| compound | symmetry | system | theory | result |
|---|---|---|---|---|
| Pd2AuCu2 | C2/m | - | PET-MAD-S 1.6 (machine-learned potential) | GH 40.90 GPa; E_Hill 112.2 GPa; ν (Hill average) 0.372; vL (polycrystal) 4.001 km s⁻¹; polycrystalline shear wave velocity 1.805 km s⁻¹; ΘD (elastic) 250.2 K |
| tetragonal W₂NbGe₂Si₄ | I4mm, no. 107 | - | MACE-MPA-0 (machine-learned potential) | formation energy from the elements -0.3 eV/atom |
| TiNb3C2P2 | P3m1 | (11-20) surface, 4.9 Å film | r2SCAN+SOC | N(E) within ~0.2 eV of EF 0.456 states/eV per atom |
| FeTi2Si2 | C2/m | (010) surface, 3.7 Å film | DFT-HSE06 | N(E) within ~0.2 eV of EF 0.410 states/eV per atom |
| rhombohedral BiSbSe₂Te | R3m, no. 160 | 2D sheet, 1 layer | r2SCAN+D4 | valence band maximum below the vacuum level 5.8 eV |
| monoclinic AuAsTe | Cm, no. 8 | - | DFT-r2SCAN | N(E) within ~0.2 eV of EF 0.283 states/eV per atom; mean Fermi velocity ⟨vF⟩ 7.384 10⁵ m/s |
| CsTe | Pbam | - | DFT-HSE06 | calculated maximum bandgap in the neighbourhood of the Fermi energy 1.823 eV; calculated energy separation between the highest filled and lowest empty states 1.823 eV |
| Pb7SeTe6 | I4/mmm | neutral Te vacancy (site 3 of 3), 28-atom cell | DFT-PBEsol | calculated energy separation between the highest filled and lowest empty states 0.015 eV |
| Rb2Cu2ZrS4 | C2/m | (010) surface, 7.6 Å film | r2SCAN+rVV10 | E_surf 0.6 J m-2 |
| ZrNbCo4 | F-43m | Sc substituting for Zr, 1 in 4 | HSE03 | N(E) within ~0.4 eV of EF 0.660 states/eV per atom; spin polarisation of the electronic states near the Fermi level 30.35 %; total magnetization of the cell 21.52 μB; largest single-site spin moment (m_max) 1.870 μB |
| hexagonal In₂Se | P6₃/mmc, no. 194 | - | DFT (LDA) | N(E) within ~0.2 eV of EF 0.325 states/eV per atom |
| orthorhombic Al₅CoSc₃ | Amm2, no. 38 | neutral Al vacancy (V_{Al}) (6-fold site), 36-atom cell | r2SCAN+rVV10 | N(E) within ~0.4 eV of EF 0.596 states/eV per atom |
| monoclinic MgBa₂B₂S₆ | C2/m, no. 12 | - | DFT-HSE06 | formation energy from the elements -1.4 eV/atom |
| (001) orthorhombic TlI₃ surface | Pnma, no. 62 | 19.1 Å film | PET-MAD-S 1.6 (machine-learned potential) | E_surf 0.1 J m-2 |
| tetragonal Ni₈Pt | I4/mmm, no. 139 | - | SevenNet-l3i5 (machine-learned potential) | formation energy from the elements 0.0 eV/atom |
| monoclinic Sn₄Cd₂Pb₂TeS₇ | Cm, no. 8 | - | DFT-HSE06 | calculated electronic band gap 0.0 eV |